Simulation summary

BiSbSeTe2 (C2/m) by PBE+D3(BJ) -> cell volume per atom 30.8 Å³/atom
Ca2In3As3 (P4mm) by PBEsol -> lattice constant a 4.425 angstrom, unit-cell parameter c 9.427 angstrom, D_calc 5.841 g/cm³, mean NN distance 2.968 angstrom, shortest Ca–neighbor distance in the first coordination shell 3.007 angstrom, maximum distance from Ca to its first-shell neighbors 3.589 angstrom
33R-SiC, ε = +1% along [1-100], all other strain components zero by Tersoff (force field) -> total energy per atom referenced to zero strain 1.556 meV per atom, uniaxial tensile stress (negative in compression) 4.780 GPa
Be12V (I4/mmm) by PBEsol -> total magnetic moment per atom 0.03 μB per atom